Calculated properties

According to PET-OMAD-S (machine-learned potential), orthorhombic W2S3Se (space group Imm2, No. 44) has a volume of 19 Å3/atom.
According to r2SCAN meta-GGA, monoclinic Mg2Pb4S3Se3 (space group Cm, No. 8) has a m_h* (harmonic average over directions) of 0.388 m0.